* diamond (carbon), zinc hopping between interstitial positions, path: the lowest for long-range travel, charge +2: DFT-r2SCAN (remark: this method missed its lab check) migration volume (positive if pressure raises the barrier) 1.3 Å³, slope of the migration barrier with tensile biaxial strain in the (001) plane -65 meV/%, slope of the migration barrier with tensile strain under uniaxial stress along [110] (minimum over orientations) -145 meV/%, slope of the migration barrier with tensile strain under uniaxial stress along [110] (maximum over orientations) 81 meV/%
* breakup of surface-bound COH into an adsorbed CO fragment and one hydrogen adatom on the scandium/silicon-terminated (010) face of ScSi (c the shortest axis, b the longest): harmonic transition-state theory on rev-vdW-DF2 (remark: this method missed its lab check on barriers; the program warned about an electronic state) log10 of the forward rate constant in s⁻¹ (200 °C) 8.8, log10 of the forward rate constant in s⁻¹ (300 °C) 9.5, log10 of the forward rate constant in s⁻¹ (400 °C) 10.0, log10 of the backward rate constant in s⁻¹ (300 °C, per site at unit coverages) -3.7
* RuAl (Pm-3m), Mo on Al's site at the top of the slip by [001] on (110): DFT-r2SCAN (remark: not checked against measurements; the reference site may not be converged; this method probably overstates the magnetism; the straight path's top, though a path that relaxes sideways is lower) segregation energy (on the site nearest the fault plane, negative if bound) 1.009 eV, segregation energy (on the lowest site near the fault, negative if bound) 0.012 eV
* clean Cu(111) single-crystal surface, ordered monolayer of the phosphonic acid C12H24F3O3P (R-PO(OH)2 → RPO3H* + ½ H2, R = 12,12,12-trifluorododecyl), 1-molecule cell, 3.64 molecules/nm²: BEEF-vdW on rev-vdW-DF2 geometries (remark: this kind of calculation missed its lab check; such changes were mostly too negative) change in work function on coating 0.45 eV
* gaseous SnHBr3: PBE0-D3(BJ) dipole moment 1.54 D, HOMO energy -8.66 eV, calculated HOMO-LUMO gap 6.06 eV, zero-point energy 24.4 kJ/mol, standard entropy at 298 K 373 J/(mol K), harmonic wavenumber of the strongest infrared band 543 cm-1
* wurtzite Al0.67Sc0.33N with Zn on 6.25% of the cation sites and compensating vacancies on 2.08% of the N sites, stress-free, one quasi-random Al29Sc16Zn3N47 cell, lowest unconstrained path found for polarization reversal in 48 formula units: HSE06 on r²SCAN+rVV10 geometries (remark: not checked against measurements) switching barrier 58.6 meV per formula unit
* hydroxylated β-Ga2O3(010), with 5.8 terminal OH and 5.8 bridging OH per nm², etch step HCl(g) → Cl (on 1 Ga) + H (on 1 OH) (HCl splitting its H-Cl bond, starting over Ga and O), 1.37 nm² cell: r²SCAN+rVV10 highest occupied level of the slab (before the step, relative to vacuum) -6.92 eV, lowest unoccupied level of the slab (before the step, relative to vacuum) -3.52 eV, change in the cell's outward dipole (with the products adsorbed, from the surface before the step) -0.08 e Å
* NO on the mixed aluminum/cobalt-terminated CoAl (110) surface: detailed balance with unit sticking on r²SCAN+rVV10//rev-vdW-DF2 (remark: the same calculation in rev-vdW-DF2 missed its lab check on binding energies; the slab's lower magnetic state isn't used) log10 of the desorption rate constant in s⁻¹ (200 °C) -11.8, log10 of the desorption rate constant in s⁻¹ (300 °C) -6.9, log10 of the desorption rate constant in s⁻¹ (400 °C) -3.4
* interstitial Au in amorphous Cu50Ta50, seeded in the largest open-volume sites and relaxed, site-averaged: DFT-r2SCAN (remark: not checked against measurements; a learned potential made the glass) solution energy (against bulk Au) 0.26 eV, solution energy at the easiest hop's saddle (against bulk Au) 1.64 eV
* non-crystalline In–Ga–Zn oxide with [In]:[Ga]:[Zn] = 3:1:2, Ga atom (bonded to 5 O; 2.41 Å from the defect) at interstitial H (charge +1; as a hydroxyl; nearest metals Zn at 2.3 Å, Ga at 2.4 Å, Zn at 2.7 Å, In at 2.8 Å and Ga at 2.9 Å): HSE06 on r²SCAN geometries (remark: such values missed their lab check; a learned potential made the glass) quadrupole coupling C_Q of ⁷¹Ga -15.5 MHz
* zinc-blende InP (F-43m), Sb on In's site, charge +2, atom: P with 1 Sb at 2.52 Å and 3 In at 2.63 Å, 2.5 Å from the defect: r²SCAN ΔSCF (remark: such values missed their lab check, which had only other elements; one k-point can split like atoms by about 0.3 eV) core-level P 2p binding-energy shift (relative to the perfect crystal) 1.15 eV, initial-state part of the P 2p shift (relative to the perfect crystal) 1.24 eV, final-state (screening) part of the P 2p shift (relative to the perfect crystal) -0.09 eV
* interstitial H at the coincidence interface of Si-terminated NiSi2(111) with Si-terminated 3C-SiC(111), one solute atom per 1.13 nm², matched at 9:13 surface cells, rotated by 13.9°, SiC strained by 2.9% and 2.9%: DFT-PBEsol (remark: the same calculation in r2SCAN missed its lab check; an idealized interface, with no sites tried inside the SiC; the conductor would break within itself first; includes a transfer of charge that parted faces wouldn't have) Rice-Wang change in the work of separation per solute atom (negative if embrittling) (solute on the SiC fracture surface) -1.73 eV